crystal	symmetry	system	functional	result	measured
(1-10)-oriented Na<sub>4</sub>CdO<sub>3</sub> surface	P-1	-	r2SCAN+rVV10	ionization energy 3.33 eV	-
SrInSbO5	Fddd	no spin	DFT (r2SCAN)	cell volume per atom 13.4 A^3/atom	-
SrIn<sub>2</sub>WTe<sub>6</sub>	P1	-	DFT (r2SCAN)	magnetic moment per atom 0.00 μ_B/atom	-
BaGe2O4	P212121	-	DFT (r2SCAN)	cell volume per atom 17.5 A^3/atom	-
α-AuSe	-	-	hybrid DFT (HSE06)	calculated bandgap energy 0.00 eV	AuSe (α, C2/m): band gap = 0.6 eV (bulk)
Mg<sub>30</sub>CoAlO<sub>32</sub>	P4/mmm	-	r2SCAN+U	cell volume per atom 9.3 A^3/atom	-
Ta<sub>4</sub>CuC	P-3m1	-	DFT (r2SCAN)	formation energy -0.13 eV/atom	-
NaLi<sub>2</sub>Cu<sub>3</sub>Ir<sub>2</sub>O<sub>12</sub>	Pn-3	-	r2SCAN+U	cell volume per atom 9.9 A^3/atom	-